{"compound": "hexagonal SiSn", "space_group": "P6₃mc, No. 186", "method": "PBEsol", "frequency of the lowest Γ-point optical mode (negative values denote imaginary frequencies) [1/cm]": 48.23}